First-principles data

Q: What does r²SCAN+rVV10 give for MgMnVTe3 (space group P-6m2, hexagonal)?
A: The cell volume per atom is 24.3 Å^3/atom.